Calculated properties

Within DFT-r2SCAN, Ag migration by the vacancy mechanism in WC [P-6m2] (on W's site, paired with a vacancy of W) (remark: not checked against measurements) is found to have a solute–vacancy binding energy (positive = attractive) of 1.07 eV.

Slip by 1/3[-1-123] on (11-22) in hexagonal Os [No. 194] was studied in PBEsol on r2SCAN geometries (remark: not checked against measurements), where its unstable SFE with both in-plane and out-of-plane relaxation equals 3038 mJ/m².

Within DFT-HSE06, a Si vacancy in hafnon (HfSiO4) (charge -3, spin 1/2, about Cs symmetry, nucleus: O with 1 Si at 1.62 Å and 2 Hf at 2.26 Å, 2.22 Å from the atom with the most spin) (remark: this charge is never the stable one) is found to have a local p-channel spin population (PAW-sphere projection) of 0.066 electrons.

the gas-phase ion-pair process e⁻ + BF(OH)2 → BF(OH)⁺ + OH⁻ + e⁻ was studied in r2SCAN-D4//ωB97X-D3(BJ) (remark: not checked against measurements), where its thermodynamic threshold energy at 0 K equals 12.24 eV.

Within r2SCAN on HSE06 geometries, an interstitial F atom in wurtzite GaN (charge 0, spin 1/2, about Cs symmetry, nucleus: Ga with 1 F at 1.87 Å and 3 N at 1.90 to 1.92 Å, 3.03 Å from the atom with the most spin) (remark: this charge is never the stable one) is found to have a ⁶⁹Ga nuclear quadrupole coupling eQV_zz/h of 70.1 MHz and a Voronoi atomic spin population ρ of 0.000 electrons.

An interstitial N atom in bcc W (in the lowest form on its migration path) was studied in DFT-PBEsol (remark: this method missed its lab check), where its V_rel equals 7.4 Å^3.

Within PBEsol on rescaled r2SCAN geometries, N trapped at a vacancy of Si in orthorhombic RhSi (rhodium silicide) [No. 62] (remark: not checked against measurements) is found to have a log₁₀ cv for 50% N trapping at 100 °C (cv in vacancies per host atom) of -15.8, a log₁₀ cv for 50% N trapping at 400 °C (cv in vacancies per host atom) of -9.1 and a log₁₀ cv for 50% N trapping at 800 °C (cv in vacancies per host atom) of -6.1.

Within DFT-r2SCAN, the 12 O atoms (those within 4 Å of the defect) at an O vacancy holding one H (charge -1; as H on metal; the missing O was bonded to 2 In and 1 Ga; nearest metals Ga at 2.0 Å, In at 2.6 Å, In at 2.9 Å, Ga at 2.9 Å and Zn at 3.3 Å) in low-density amorphous structure of InGaZnO4 at 5.53 grams per cubic centimetre (remark: not checked against measurements; a learned potential made the glass; metals trap two of the electrons, and in HSE06 such forms are almost never as stable as charge +1; without the cell's charged background, about 0.2 eV higher per unit of positive charge) is found to have an initial-state ⟨EB(defect) − EB(no defect)⟩ for the O 1s level of the same atoms of 0.10 eV.